Calculated properties

r2SCAN ΔSCF on r2SCAN+rVV10 geometries run on α-quartz SiO2(10-10) with 7.6 vicinal silanols per nm², C atom (in C2H8N, which has no bond to the surface; bonded to 3 H and N; one of 2 alike) of reacted HNMe2 (turned into C2H8N (with H from the slab, with no bond to the surface)), coverage 0.76 per nm² (remark: not checked against measurements; other products may be lower) finished: carbon 1s core-electron binding-energy shift relative to C bonded to 3 H and N in gaseous HNMe2 = 1.20 eV, initial-state part of the C 1s shift (relative to C bonded to 3 H and N in gaseous HNMe2) = 1.96 eV, final-state (screening) part of the C 1s shift (relative to C bonded to 3 H and N in gaseous HNMe2) = -0.76 eV